Computed values

| Formula | Symmetry | Functional | Remark | Density of states within about 0.4 eV of the Fermi level [states/eV per atom] |
|---|---|---|---|---|
| Nb2ZrGeO8 | Pmm2 | DFT (PBEsol) | doubtful | 0.406 |